DFT results

r²SCAN+D3(BJ) predicts that 2H-NbSe2 (space group P63/mmc) has a density of states N(E) averaged over approximately EF ± 0.2 eV of 0.927 states/eV per atom.

MS1 predicts that the W-Ta compound WTa2 (space group P-1, triclinic) has a computed bandgap of 0.00 eV.

LDA predicts that the Ni-Al compound NiAl3 (space group P63/mmc, hexagonal) (keeping the IrAl3 lattice) has a computed bandgap of 0.00 eV. Experiment gives unstrained NiAl3 (Pnma) a band gap of 0 eV (metallic, no gap).

rVV10 gives CSe2 (space group P42/mnm) (at 2 GPa) an effective mass of electrons of 0.63 m₀.

GLLB-SC gives CH4N2Se (space group P4/nmm) (at 1 GPa) a directionally averaged hole effective mass (harmonic mean) of 1.856 m₀.

DD-RSH-CAM predicts that LiNCO (space group R3m) has a computed minimum direct band gap of 8.963 eV.

r2SCAN gives Nb2Fe2In (space group P4/mbm) a density of states N(E) averaged over approximately EF ± 0.2 eV of 0.730 states/eV per atom.

r2SCAN gives Co2PdSiO4 (space group Fmm2, orthorhombic) (+3% (001) biaxial strain, out-of-plane dimension fixed) a net magnetization of 0.75 Bohr magnetons per atom.

PBEsol predicts that Sr2CoZnO2Se2 (space group P3m1, trigonal) has a maximum site-projected spin moment of 2.194 Bohr magnetons.

PET-OMat-S (machine-learned potential) predicts that HgMn3Se3Te (space group P3m1, trigonal) (remark: not the ground state) has a V/N of 28.5 Å³/atom.

r²SCAN+rVV10 predicts that Ag2SnSbTe4 (space group P2/m, monoclinic) (remark: doubtful: it includes the strain energy of another functional's geometry) has a formation energy per atom of -0.16 eV/atom.

r2SCAN predicts that barium zinc arsenide (BaZn2As2) (space group P-3m1, trigonal) ((0001) in-plane biaxial strain of -2%) has an εzz (z normal to the (0001) plane) of 1.052 %.

r²SCAN+D3(BJ) predicts that Ti2WS2Se4 (space group P3m1, trigonal) has a V/N of 21.2 Å³/atom.

TASK predicts that Ga4SiC4 (space group P63mc, hexagonal) has a directionally averaged hole effective mass (harmonic mean) of 0.546 m₀.

PET-OMat-S (machine-learned potential) gives Cr2AuSe4 (space group Fd-3m) a bulk modulus K of 70 GPa.

HSE06 gives Rb2K2AgAuP2 (space group Pm, monoclinic) ((010) in-plane biaxial strain of +1.5%) a computed bandgap of 1.71 eV.